Simulation summary

(110) twin boundary in MnP-type NiSi with interstitial B, 0.68 nm² per solute atom
functional: DFT (r2SCAN)
remark: not checked against measurements
segregation energy from an interstitial site in bulk NiSi (negative if bound) (most stable site): -0.56 eV